r²SCAN gives an O atom (bonded to 3 In; 3.35 Å from the defect) at interstitial H (charge +1; as a hydroxyl; nearest metals In at 2.6 Å, In at 2.6 Å, In at 2.9 Å, Ga at 3.1 Å and In at 3.1 Å) in amorphous InGaZnO4 of low density (5.24 g/cm³) (remark: such values missed their lab check; a learned potential made the glass) a quadrupole coupling C_Q of ¹⁷O of 5.78 MHz and a field-gradient asymmetry η of 0.45.